Computed values

Task: estimate the RPBE//r2SCAN+rVV10 result for the reaction O-H* + ZrCp(NMe2)3 → O-Zr(NMe2)3* + CpH (first ligand exchange) on hydroxylated monoclinic-phase ZrO2 (-111), bridging OH site density 4.5 per nm² (1.33 nm² cell) (remark: r2SCAN+rVV10 missed its lab check on barriers; a higher saddle may lie on the way; the saddle covers only a later part of the step; the saddle covers only part of the step).
Answer: backward barrier from the adsorbed products 1.00 eV

Q: What does RPBE//r2SCAN+rVV10 give for the reaction Cr* + 3 F* + Hhfac(g) → Cr vacancy + CrF2(hfac)(g) + HF(g) at a top Cr atom (originally bonded to 5 F) on 5-coordinated surface site of CrF3 (01-12) (1.27 nm² cell) (remark: r2SCAN+rVV10 missed its lab check on which materials etch; includes a rearrangement of the surface)?
A: The net reaction energy per atom removed is 2.97 eV.

Task: estimate the HSE06 result for Si on Al's site in θ-Al2O3 (C2/m) (charge 0, spin 1/2, on the Al site with 4 O at a mean 1.77 Å, about C1 symmetry, nucleus: O with 3 Al at 1.77 to 1.85 Å, 3.22 Å from the atom with the most spin) (remark: this charge is never the stable one).
Answer: principal component of A(¹⁷O) with the smallest absolute value -41.6 MHz, ¹⁷O A-tensor eigenvalue of intermediate magnitude -41.8 MHz, oxygen-17 hyperfine interaction tensor eigenvalue farthest from zero -53.4 MHz and core contribution to the ¹⁷O Fermi contact term 2.15 MHz

Task: estimate the ωB97M-V//r2SCAN+rVV10 result for the reaction O-H* + O-AlMeCl* → (O)2AlCl* + CH4 (later ligand exchange; following O-H* + AlMe2Cl → O-AlMeCl* + CH4; the grafted Al is bonded to one O and one OH of the surface) on hydroxylated hexagonal La2O3(0001) with a surface OH concentration of 10.0 × 10¹⁴ cm⁻² (1.20 nm² cell) (remark: r2SCAN+rVV10 missed its lab check on barriers).
Answer: barrier height 2.11 eV and backward barrier from the adsorbed products 1.04 eV